DFT results

crystal & case & functional & remark & result \\
\hline
gallium mononitride (GaN) & Zn–Cd defect pair (ZnGa–CdGa), charge -1, spin 1/2, about C1 symmetry, nucleus: Ga with 4 N at 1.92 to 1.95 Å, 3.54 Å from the atom with the most spin & DD-PBE0 on HSE06 geometries & - & C$_Q$(⁶⁹Ga) -7.00 MHz; net unpaired spin inside the atomic Voronoi polyhedron -0.002 electrons \\
ferroelectric Pca2_1 ZrO$_2$(001) film sandwiched between W(110) electrodes under short-circuit conditions & 8 cation planes thick, bcc W strained to fit the film, abrupt single-domain model, polarization counted from cubic fluorite, with 1/2 F added for each outermost cation at its top interface, polarized toward the top interface & TASK on r2SCAN+rVV10 geometries & not checked against measurements & shift in the top-electrode electron injection barrier, referenced to the stoichiometric interface -0.21 eV \\